Calculated properties

HSE06 ΔSCF gives an In atom (bonded to 5 O at 2.04 to 2.34 Å; 2.9 Å from the defect's centre; 3.6 Å into the amorphous InGa3Zn2O8 from the interface) at C on O's site with added H (charge +7; 2.9 Å into the amorphous InGa3Zn2O8 from the interface) in a stack of bilayer of a-HfO₂ on top of a-InGa₃Zn₂O₈ (remark: atoms' shifts narrowly missed their lab check; one small model of the interface; includes a wider rearrangement of the stack; an unsure alignment; atoms move off their sites) an In 3d CLS vs. the same atom with the defect absent of 0.86 eV.
r2SCAN meta-GGA gives Cd on Ga's site next to interstitial Li in wurtzite GaN (P63mc) (charge 0) an average Bader charge of 2 N atoms 1.7 Å from the defect center of -1.64 e, an average Bader charge of 4 Ga atoms 2.7 Å from the defect center of 1.58 e, a Bader partial charge q on one nitrogen atom lying 2.7 Å from the defect center of -1.62 e, a Bader partial charge q on one nitrogen atom lying 2.8 Å from the defect center of -1.66 e, a Bader partial charge q on one nitrogen atom lying 2.9 Å from the defect center of -1.58 e and a Bader partial charge q on one nitrogen atom lying 3.0 Å from the defect center of -1.58 e.
HSE06 hybrid DFT gives interstitial O in the SiO₂/Si(111) interface region (2.9 Å into amorphous SiO₂ from interface 1, bonded to 1 O + 1 Si at charge 0 and to 2 Si at charge -2) (remark: one site in one model; shallow levels aren't counted; includes a wider rearrangement of the stack) an energetically favored charge state with E_F at the VBM of silicon of 0.00 e and a q at E_F = E_CBM of Si of -2 e.
HSE06 on r²SCAN geometries gives an In atom (with a share of the trapped electrons; neighbours O at 2.13, 2.18, 2.36, 2.38 and 2.58 Å; nearest metal In at 2.84 Å; 1.78 Å from the defect) at an O vacancy holding one H (charge -1; as H on metal; the missing O was bonded to 2 In and 1 Ga; nearest metals In at 1.8 Å, In at 1.8 Å, Ga at 2.1 Å, In at 3.1 Å and Ga at 3.2 Å) in amorphous In-Ga-Zn-O (In:Ga:Zn = 4:2:3) (remark: such values missed their lab check, which had only other elements; a learned potential made the glass; it may ionize in a larger cell; metals trap two of the electrons, and in HSE06 such forms are almost never as stable as charge +1) a ¹¹⁵In quadrupole coupling C_Q (eQV_zz/h) of 239 MHz and an EFG tensor asymmetry of 0.50.
DFT-LDA predicts that Sc- and H-doped o-Hf₀.₅Zr₀.₅O₂ (Pca2₁), Sc on 3.12% of cation sites and H on 1.56% of anion sites (relaxed lattice parameters and positions (zero stress), one Zr₁₆Hf₁₅ScO₆₃H SQS, no configurational averaging) has a mean static relative permittivity at constant strain of 22.6, a long-axis (a) static dielectric constant, strain-clamped of 19.9, a static dielectric constant along b at fixed strain of 24.6 and a low-frequency dielectric constant along [001], the polar axis, at constant strain of 23.3.
r²SCAN-D4/SMD//B3LYP-D4 predicts that Si-O cleavage by aqueous HO₂⁻ (O-O bond preserved) in a Si(OSiH₃)₃-OH cluster representing SiO₂ (associative attack at 1 molar etchant, with 3 more water molecules included explicitly) (remark: this method missed its lab check; the change with temperature is unreliable) has a log10 of the per-bond transition state theory rate in s⁻¹ at 80 °C in 1 M etchant of 2.6.
r2SCAN meta-GGA predicts that an In atom (bonded to 4 O and 1 H; to 5 O without the defect; 1.96 Å from the defect) at an O vacancy holding one H (charge +1; as H on metal; the missing O was bonded to 1 In and 2 Ga; nearest metals Ga at 1.9 Å, In at 2.2 Å, Ga at 2.3 Å, Ga at 3.1 Å and Ga at 3.7 Å) in amorphous oxide of In and Ga in the atomic ratio 1:2 (remark: such values missed their lab check, which had only other elements; a learned potential made the glass) has a ¹¹⁵In quadrupole coupling C_Q (eQV_zz/h) of 335 MHz and an EFG tensor asymmetry of 0.35.
binary-encounter-Bethe (BEB) theory on G0W0 levels//ωB97X-D3(BJ) predicts that gaseous AlFCl (name: chlorofluoroaluminium) (remark: not checked against measurements) has an electron-impact total ionization cross section (TICS) at 10 eV of 0.0625 Å², an electron-impact total ionization cross section (TICS) at 12 eV of 0.278 Å², an electron-impact total ionization cross section (TICS) at 15 eV of 1.05 Å², an electron-impact total ionization cross section (TICS) at 20 eV of 2.76 Å², an electron-impact total ionization cross section (TICS) at 30 eV of 5.05 Å² and an electron-impact total ionization cross section (TICS) at 50 eV of 6.85 Å².
RPBE on rescaled r²SCAN geometries predicts that the Cl–vacancy complex in gold (Au) (Fm-3m) (nearest neighbors of Cl: 12 Au) (remark: not checked against measurements; the small cell strains the interstitial, raising its energy) has a vacancy trapping energy of interstitial chlorine neglecting zero-point energy (positive when trapping is favorable) of 2.07 eV and a trapping energy of interstitial chlorine at the vacancy (positive if trapping is favourable, including r2SCAN zero-point energy) of 2.09 eV.
PBEsol ΔSCF on r²SCAN+rVV10 geometries gives a C atom (in C2H6Al; bonded to 3 H and Al; one of 2 alike) of reacted AlMe3 (split into C2H6AlBr (with Br from the slab, with no bond to the surface) and CH3 (on Si)) on Br–Si(100)(2×1) with one Si–Br bond per dimer atom (adsorbed at a surface density of 0.85 × 10¹⁴ per cm²) (remark: its lab check passed, but had no case like this; other products may be lower) an E_B(C 1s) (adsorbate-free surface E_vac = 0, calibrated to one experimental line) of 288.71 eV.
LC-ωPBE-D3(BJ)/SMD//B3LYP-D4 predicts that the aqueous cleavage of the Si-C bond of Si(OSiH3)2(OH)-CH3 (a cluster model of a low-k organosilicate) by NH2O⁻ (3 further explicit waters, etchant at 1 mol/L, a second alternative to the lowest path found, associative path) (remark: this method missed its lab check) has an effective activation Gibbs energy at 25 °C (maximum rise above the lowest preceding minimum, reactants included) of 161.1 kJ/mol.
r²SCAN+rVV10//rev-vdW-DF2 predicts that the cyclic adsorbate cyclo[C(CH₂)CHCHCHCH] on a Rh(100) slab (remark: the same calculation in rev-vdW-DF2 missed its lab check on binding energies) has a harmonic Gibbs free energy of adsorption at 10 Pa and 200 °C of -3.18 eV, a harmonic Gibbs free energy of adsorption at 10 Pa and 300 °C of -2.89 eV and a harmonic Gibbs free energy of adsorption at 10 Pa and 400 °C of -2.61 eV.
PBEsol (partly with r²SCAN force constants) + T-matrix predicts that Y on B's site in cubic BAs (F-43m) (neutral, Y relaxed off the site, like an interstitial beside a vacancy) (remark: not checked against measurements; from a small supercell, whose images affect the defect strongly) has a frequency of the lowest phonon-scattering resonance, sharp or broad, determined from scattering phase shifts of 2.5 THz.
r²SCAN+rVV10 gives the reaction Al-O + H2 → Al-H + H-O of one molecule with one Al-O bond in Al₃O₃N glass (at one 1.78 Å bond picked for a low product, with the attacked Al bonded to 4 O and 1 N, and the leaving O to 3 Al at angles of 131° and 134° to the bond) (remark: a learned potential made the glass; other bonds change too; the attacked bond doesn't fully break) a ZPE(products) − ZPE(free reactant molecule) − ZPE(empty glass) of 0.26 eV.
TASK on r²SCAN+rVV10 geometries gives a shorted capacitor of polar (Pca21) Hf0.5Zr0.5O2 (001) between N-ended TiN(111) electrodes (8 cation planes thick, ordered alloy, rock-salt TiN strained to fit the film, abrupt single-domain model, polarization counted from cubic fluorite, with 1 O removed for each outermost cation at its top interface, polarized away from the top interface) (remark: not checked against measurements; an electrode reconstructed in the reference capacitor) a change in electron barrier height at the top interface relative to the stoichiometric interface of -0.55 eV.
HISS predicts that B on Si's site next to a vacancy of N in beta-Si3N4 (P63/m) (on the N site with 3 Si neighbours at a mean 1.73 Å, net spin 1 μB at charge +1 and 0 μB at charge 0) (remark: one charge is never the lowest (negative U); such values missed their lab check) has a lattice relaxation energy in charge state +1, starting from the relaxed structure of charge state 0 of 1.58 eV, a S_HR in charge state +1, from the geometry of charge state 0 of 40, an energy of the effective phonon mode at charge +1, 1D configuration coordinate for the +1/0 transition of 36 meV, a lattice relaxation energy in charge state 0, starting from the relaxed structure of charge state +1 of 1.85 eV, a S_HR in charge state 0, from the geometry of charge state +1 of 36 and an energy of the effective phonon mode at charge 0, 1D configuration coordinate for the +1/0 transition of 47 meV.
binary-encounter-Bethe (BEB) theory on G0W0 levels//ωB97X-D3(BJ) predicts that gaseous NbOF2 (name: difluorooxoniobium) (remark: not checked against measurements) has an electron-impact total ionization cross section (TICS) at 10 eV of 0.0628 Å², an electron-impact total ionization cross section (TICS) at 12 eV of 0.211 Å², an electron-impact total ionization cross section (TICS) at 15 eV of 0.668 Å², an electron-impact total ionization cross section (TICS) at 20 eV of 2.19 Å², an electron-impact total ionization cross section (TICS) at 30 eV of 4.59 Å² and an electron-impact total ionization cross section (TICS) at 50 eV of 6.94 Å².
detailed balance with unit sticking on rev-vdW-DF2 gives AlH(CH₃)Cl adsorbed on Al/Cu-terminated θ-CuAl₂(101) (remark: this method missed its lab check on binding energies) a common logarithm of the desorption rate coefficient k_des in s⁻¹ at 200 °C of 2.7, a common logarithm of the desorption rate coefficient k_des in s⁻¹ at 300 °C of 5.2 and a common logarithm of the desorption rate coefficient k_des in s⁻¹ at 400 °C of 6.9.
PBEsol on r²SCAN geometries predicts that Pd substituting for vanadium in vanadium aluminum carbide (V₂AlC) (P6₃/mmc) (remark: not checked against measurements) has a solution energy of Pd relative to bulk Pd and bulk V of 1.98 eV.
rev-vdW-DF2 gives an adatom of phosphorus on the (10-10)-oriented ruthenium surface (phosphorus coverage of 1.4 nm⁻², most stable position) a maximum atomic displacement d_max in the host of 0.05 Å and a host-lattice strain energy of 0.07 eV.
r2SCAN meta-GGA gives the Ru-decorated Σ13 [001](510) symmetrical tilt boundary in fcc copper (substitutional solute on the Cu site, 1.02 atoms nm⁻²) (remark: the functionals differ on the solute's moment) a ruthenium solute magnetic moment of 1.37 μ_B.
DFT (PBEsol) predicts that an isolated Pd adatom on the clean p(2×2) buckled-dimer Ge(100) surface (reacted surface configurations included) (remark: the same calculation in r2SCAN+rVV10 missed its lab check; an atom lies within the surface; it reacts with the surface, and a lower structure may well be missing) has a −E_ads, relative to the free atom (positive for stable adsorption) of 4.76 eV.
r²SCAN+rVV10//rev-vdW-DF2 predicts that the reaction Mo(CH2CHCH2)Cp(CO)2* + H* → Mo(CH2CHCH2)(CO)2* + CpH* on Mo(321) precovered with 10.8 H per nm² (1.67 nm² cell) (remark: the same calculation in rev-vdW-DF2 missed its lab check on clean surfaces' barriers; an adsorbate's ring lies on the surface, and has nearly left its metal; the barrier may be too high, as the path starts above the reactants' lowest state; a lower path, on which other bonds change too, may exist; the barrier may be too low, as DFT didn't follow the whole path; DFT didn't follow the whole path) has an activation barrier with respect to the separately adsorbed reactants of 2.15 eV.
rev-vdW-DF2 gives the Si-terminated ZrSi₂(021) slab with Sn substituted at one Si site 0.4 Å below the surface (c < a < b setting) (remark: this method missed its lab check on pure metals) a substitution energy E_sub (Sn from solid α-Sn, Si to solid Si) of -0.44 eV.
r²SCAN+rVV10//rev-vdW-DF2 gives the reaction Ir(CH2CHCH2)(CO)3(g) + 6 H2O(g) → Ir(s) + 3 CO2(g) + 3 CO(g) + 17/2 H2(g) (remark: this method missed its lab check, putting depositions too far uphill) an E_elec(products) − E_elec(reactants) of 5.29 eV, a Gibbs reaction energy at 200 °C, all gases at 1 bar each of -0.46 eV, a Gibbs reaction energy at 300 °C, all gases at 1 bar each of -1.31 eV and a Gibbs reaction energy at 400 °C, all gases at 1 bar each of -2.19 eV.
harmonic transition-state theory on r²SCAN+rVV10//rev-vdW-DF2 predicts that the reaction SiI2N(CH3)2* → SiIN(CH3)2* + I* on Mo/Si-terminated tetragonal MoSi2(110) (remark: the same calculation in rev-vdW-DF2 missed its lab check on barriers; an adsorbate has partly split; no saddle was found on the path) has a log₁₀ of the forward rate constant k_f (s⁻¹) at 200 °C of 12.6, a log₁₀ of the forward rate constant k_f (s⁻¹) at 300 °C of 12.5, a log₁₀ of the forward rate constant k_f (s⁻¹) at 400 °C of 12.4 and a 300 °C reverse rate constant per site at unit coverages, log10(k/s⁻¹) of 13.1.
r2SCAN meta-GGA predicts that Clᵢ diffusion in cubic yttria (path: the lowest for long-range travel, charge +1) (remark: a rival form or path lies close; not checked against measurements) has a pressure derivative of the migration barrier, dE_m/dP of -1.7 Å^3, a strain derivative of the migration barrier for biaxial strain in the (001) plane (tensile positive), minimum over orientations of -13 meV/%, a strain derivative of the migration barrier for biaxial strain in the (001) plane (tensile positive), maximum over orientations of 49 meV/%, a smallest signed change in migration barrier per unit tensile strain over all orientations, uniaxial stress along [110] of -30 meV/% and a maximum strain derivative of the migration barrier over orientations, uniaxial stress along [110] (tensile strain positive) of 60 meV/%.
HSE06 ΔSCF predicts that a Zr atom (bonded to 1 N at 2.02 Å and 7 O at 2.12 to 2.54 Å; bonded to the added N; 1.4 Å into the orthorhombic Hf0.5Zr0.5O2 from the interface) at an O vacancy with added N (charge +1; 0.6 Å into the orthorhombic Hf0.5Zr0.5O2 from the interface) in a stack of layer of (100)-oriented o-Hf₀.₅Zr₀.₅O₂ with an amorphous SiO₂ underlayer (remark: atoms' shifts narrowly missed their lab check; one small model of the interface; the alloy is an ordered stand-in; includes a wider rearrangement of the stack) has a Zr 3d CLS vs. the same atom with the defect absent of 0.05 eV.
r²SCAN+rVV10 gives an O atom (in OS; bonded to S, and to Zr of the surface) of reacted SOCl2 (split into OS (on O and Zr), HCl (with H from the slab, on Zr) and Cl (on Zr)) on hydroxylated (-111) surface of monoclinic ZrO₂ with 4.5 bridging OH groups per nm² (adsorbed at a surface density of 0.75 × 10¹⁴ per cm²) (remark: other products may be lower) an O–S bond length of 1.50 Å, an O–Zr bond length to the surface of 2.25 Å and a height h above the top non-H atom of the adsorbate-free slab of 0.8 Å.
r2SCAN meta-GGA gives an In atom (with a share of the trapped electrons; neighbours O at 2.20, 2.27, 2.28, 2.29 and 2.41 Å; nearest metal Ga at 2.86 Å; 1.78 Å from the defect) at an O vacancy with one H 2.3 Å away (charge -1; as H on metal; the missing O was bonded to 2 In and 1 Ga; the metals nearest to the vacant site are Ga at 1.4 Å, In at 1.8 Å, In at 2.2 Å, Ga at 3.3 Å and Zn at 3.5 Å) in amorphous InGaZnO4 (cooled at 3 K/ps) (remark: a learned potential made the glass; metals trap two of the electrons, and in HSE06 such forms are almost never as stable as charge +1) a gain ΔN_s in sphere-integrated s-state occupation, referenced to the same atom in the defect-free system of 0.09.
RPBE//rev-vdW-DF2 gives SiCl₄* → SiCl₃* + Cl* on δ-Ni₂Si(100) (b < a < c), Ni-terminated, 13.4 Si nm⁻² precoverage (slab area 1.05 × 10⁻¹⁴ cm² per cell) (remark: the saddle is mainly another motion than the bond's breaking; the reactant is unbound in this method, so this means little) an E_TS − E_IS, with the adsorbed reactant as initial state of 0.80 eV.
HSE06 hybrid DFT gives vanadium (V, which isn't a vacancy) on Si's site in zinc-blende GeSi (F-43m) (with the pure elements as reservoirs) (remark: a hybrid suits this metal reservoir poorly; not checked against measurements) a formation energy ΔE_f with the Fermi level at the center of the bandgap of 1.41 eV, a stable charge state q at midgap E_F of -1 e and a formation energy in the -1 charge state with the Fermi level at the valence band maximum of 1.96 eV.